Computed values

PBEsol run on Fe2Pd (space group Cmmm, No. 65) (remark: without LO-TO splitting) finished: highest-frequency Γ mode without LO–TO splitting = 275 cm⁻¹
HSE06 run on CsRbSn2F6 (space group Pm, No. 6), at the lattice parameters of CsRbGe2F6 (remark: without LO-TO splitting) finished: highest-frequency Γ mode without LO–TO splitting = 510 cm⁻¹
PBEsol run on Mg4SSe3 (space group Pm-3m, No. 221), at 6 GPa (remark: without LO-TO splitting) finished: highest-frequency Γ mode without LO–TO splitting = 290 cm⁻¹
r2SCAN run on NiAu (space group P4/nmm, No. 129), at 2 GPa (remark: without LO-TO splitting) finished: highest-frequency Γ mode without LO–TO splitting = 254 cm⁻¹
PBEsol run on HfVZn (space group P4/nmm, No. 129) (remark: without LO-TO splitting) finished: highest-frequency Γ mode without LO–TO splitting = 264 cm⁻¹
PET-OMat-S (machine-learned potential) run on Sr2AuZn (space group R3m, No. 160) (remark: without LO-TO splitting) finished: highest-frequency Γ mode without LO–TO splitting = 153 cm⁻¹
MACE-MPA-0+D3(BJ) (machine-learned potential) run on I2Br (space group C2), +3% uniaxial strain along [010] (remark: without LO-TO splitting) finished: highest-frequency Γ mode without LO–TO splitting = 176 cm⁻¹
HSE06 run on HfZr2Au (space group P4/mmm, No. 123) (remark: without LO-TO splitting) finished: highest-frequency Γ mode without LO–TO splitting = 171 cm⁻¹
PET-OMat-S (machine-learned potential) run on Co2NiAl3 (space group C2/m), -4.5% biaxial strain in the (001) plane, other dimensions held (remark: without LO-TO splitting) finished: highest-frequency Γ mode without LO–TO splitting = 475 cm⁻¹
HSE06 run on Co3NiFe4 (space group Im-3m) (remark: without LO-TO splitting) finished: highest-frequency Γ mode without LO–TO splitting = 300 cm⁻¹
PET-MAD-S 1.6 (machine-learned potential) run on MgSiPAs (space group I212121, No. 24) (remark: without LO-TO splitting) finished: highest-frequency Γ mode without LO–TO splitting = 451 cm⁻¹
r2SCAN run on LaAg2Al2 (space group I4/mmm, No. 139), at 6 GPa (remark: without LO-TO splitting) finished: highest-frequency Γ mode without LO–TO splitting = 377 cm⁻¹